DFT results

Crystal; Symmetry; System; Method; Remark; Result
ordered In₀.₆Ga₀.₂Al₀.₂Sb(100) surface; Imm2; 9.0 Å thick layer; DFT-LDA; -; electron affinity 4.1 eV
Ti4SiN2; Cmcm; -; hybrid DFT (HSE06); -; density of states within about 0.4 eV of the Fermi level 0.382 states/eV per atom
Pt3S4Te2; C2/m; (010) surface, 11.3 Å film; DFT (PBEsol); -; surface energy 0.8 J/m2
La₂Au₃ZnGa₄; P4̄m2; neutral point defect V_Ga (site 3 of 3), 30 atoms/cell; DFT (r2SCAN); -; density of states within about 0.4 eV of the Fermi level 0.486 states/eV per atom
Ti₃Nb₃C₂; Pmm2; -; SCAN; -; density of states within about 0.4 eV of the Fermi level 0.682 states/eV per atom
FePt4Pd4; I4/mmm; (100) surface, 8.2 Å film; vdW-DF-cx; -; net magnetic moment 0.6 μB/atom
MgZnIn; -; (112̄0)-oriented film, approximately 9 Å thick; optB86b-vdW; -; work function 4.2 eV
Pd₄AuSn; C2/m; -; PET-OMAD-S (machine-learned potential); -; formation energy -0.4 eV/atom
ordered W₁.₅Mo₀.₅Cr; P4/mmm; -; DFT (PBEsol); without LO-TO splitting; highest zone-center phonon frequency 325 cm-1
NiGe2; Fm-3m; (311) surface, 8.5 Å film; GAM; doubtful: it includes the strain energy of another functional's geometry; surface energy 0.7 J/m2
TbCu₄In; F4̄3m; point defect Pd_Cu, 1 of 16 replaced; DFT (PBEsol); -; substitution energy -0.7 eV
AgCdHgBSe₄; I4̄; -; DFT (r2SCAN); -; volume 24 Å³/atom
Ta2Al; I4/mcm; (101) surface, 9.9 Å film; DFT (PBEsol); -; surface energy 2.6 J/m2
Ta₂Ni₃; P4/nmm; -; hybrid DFT (HSE06); doubtful: it includes the strain energy of another functional's geometry; formation energy -0.3 eV/atom
MnFe₂ZnN; P4/mmm; point defect Cd_Fe, 1 of 12 replaced; DFT (r2SCAN); doubtful; substitution energy 2.2 eV
MgAl2O4 spinel; Fd-3m; Hg substituting for Al, 1 in 16; DFT-LDA; doubtful: it includes the strain energy of another functional's geometry; substitution energy 9.7 eV
thortveitite-type In2Ge2O7; C2/m; Cr substituting for Ge, 1 in 8; DFT (r2SCAN); -; "lattice constant a 6.635 Å; lattice constant b 8.862 Å; lattice constant c 4.950 Å; mean distance from the doped site to its 4 nearest neighbours 1.783 Å; change in volume per atom -0.302 %"
In₇GaGeP₇; P1; widely separated impurity pair; mBEEF; doubtful: it includes the strain energy of another functional's geometry; interaction energy of the pair (negative for attraction) -0.001 eV
ordered Ga₀.₈Al₀.₂As(100) surface; Imm2; 6.0 Å thick layer; DFT (r2SCAN); -; surface energy 0.8 J/m2
KCdBiCl₆(112̄0) surface; P312; 13.8 Å thick layer; HSE12s; doubtful: it includes the strain energy of another functional's geometry; surface energy 0.2 J/m2
RbTaSBr₄; C2; neutral point defect Br_S, 28 atoms/cell; rVV10; -; "computed widest gap near the Fermi level 1.498 eV; computed gap between filled and empty levels 0.141 eV"
ordered Sn₀.₂₅Si₀.₇₅O₂; Immm; -; DFT (PBEsol); doubtful: the cell and its end members may not have kept one structure; energy of mixing from SiO2 and SnO2 in the P42/mnm structure 120.0 meV/atom
W5AlN6; P3m1; neutral W vacancy (site 1 of 5), 48-atom cell, from the pure elements; hybrid DFT (HSE06); doubtful: it includes the strain energy of another functional's geometry; formation energy 1.3 eV
GdRu3B2; P6/mmm; neutral Gd vacancy, 36-atom cell, from the pure elements; DFT (PBEsol); -; formation energy 4.3 eV